Calculated properties

Calculations on NiRu (space group P4/mmm) with PBEsol yield an E_f of 0.16 eV atom⁻¹.